Simulation summary

Crystal, Case, Method, Remark, Isotropic part of the nitrogen-14 hyperfine tensor [MHz], Nitrogen-14 anisotropic hyperfine parameter (A∥ − a)/2 [MHz], ¹⁴N NQCC [MHz], Local spin population from Voronoi analysis [electrons]
beta-N₄Si₃, "O-P pair (O_N–P_Si), charge -1, spin 1/2, on the N site with 3 Si at a mean 1.73 Å, about C1 symmetry, nucleus: N with 3 Si at 1.72 to 1.74 Å, 3.03 Å from the atom with the most spin", DD-PBE0 on HSE06 geometries, this charge is never the stable one, 4.74, 1.78, -2.46, 0.043